Simulation summary

WMoO₆ (space group Pmma, orthorhombic); MACE-MPA-0 (machine-learned potential) (remark: without LO-TO splitting); highest zone-center phonon: 960 cm-1
LuTiO₃Cl (space group C2/m, monoclinic), biaxially strained by -0.8% in the (010) plane; GGA-PBE; energy relative to the unstrained cell: 1.081 meV/atom; mean in-plane stress, positive in tension: -1.284 GPa
iron carbonate (space group R-3c, rhombohedral), keeping the CoCO₃ lattice; DFT-LDA; magnetic moment: 0.80 μB/atom
HfSn₃O₈ (space group C2/m, monoclinic); GGA-PBEsol; electron effective mass: 0.26 m_e